{"compound": "Ga2TeSe", "space_group": "R3m", "method": "TASK", "remark": "doubtful", "conduction-band effective mass [m0]": 0.20}
{"compound": "LaHgSi", "space_group": "P63/mmc", "method": "r²SCAN", "calculated VBM–CBM gap [eV]": 0.0}
{"compound": "K4H2ClBr", "space_group": "P2/m", "system": "+3% (001) biaxial strain, out-of-plane dimension fixed", "method": "PBEsol+D3", "remark": "without LO-TO splitting", "top zone-centre optical mode [cm⁻¹]": 571}
{"compound": "Mg2CdZnSe3S", "space_group": "Amm2", "method": "GGA-PBEsol", "mean electronic dielectric constant ε∞": 5.736, "polarization-averaged long-wavelength refractive index": 2.395}
{"compound": "Rb2YScS4", "space_group": "P-3m1", "method": "PET-OMat-S (machine-learned potential)", "Hill shear modulus [GPa]": 26.81, "Hill-averaged Young's modulus [GPa]": 67.01, "C11 [GPa]": 83.45, "C12 [GPa]": 28.49, "C13 [GPa]": 23.63, "C33 [GPa]": 83.49}
{"compound": "Ga4AlN2As3", "space_group": "R3m", "system": "lattice fixed to that of Ga4AlN2P3", "method": "PET-MAD-S 1.6 (machine-learned potential)", "lowest optical-branch frequency at the BZ center (negative for an imaginary mode) [cm⁻¹]": 40.44}
{"compound": "BaSrZr2O6", "space_group": "R3", "method": "GGA-PBEsol", "bulk modulus B [GPa]": 115}
{"compound": "PdNiAuIn", "space_group": "Pmmm", "system": "-1% (001) biaxial strain", "method": "r²SCAN", "mean atomic volume [Å³ per atom]": 15}
{"compound": "SrLiO2", "space_group": "P4/mmm", "system": "lattice fixed to that of SrAgO2", "method": "r²SCAN", "avg. NN distance rNN [Å]": 2.247, "average Li-site bond length (4 nearest neighbors) [Å]": 2.099}
{"compound": "Au6BSn2", "space_group": "Fm-3m", "method": "GAM", "remark": "without LO-TO splitting", "top zone-centre optical mode [cm⁻¹]": 434}
{"compound": "PtSeO4", "space_group": "I-4", "method": "GGA-PBEsol", "conduction-band effective mass [m0]": 0.68}
{"compound": "Sr4SeS3", "space_group": "Cmmm", "method": "PET-OMat-S (machine-learned potential)", "ΔEf [eV per atom]": -2.1}